TaMoS2Se2, 2D sheet, strained +1% along both in-plane axes / GGA-PBE / work function: 5.6 eV
Mo2Zr2C3N (R-3m) / GGA-PBE / density of states within about 0.2 eV of the Fermi level: 0.374 states/eV per atom
InGa2AlSb4 (Pmm2), at 6 gigapascals / PET-OMat-S (machine-learned potential) / volume: 28 Å³ per atom
CaCd2As2 (P-3m1), +3% (0001) biaxial strain, out-of-plane dimension fixed / WC / energy relative to the unstrained cell: 18.79 meV/atom / mean in-plane stress, positive in tension: 3.880 GPa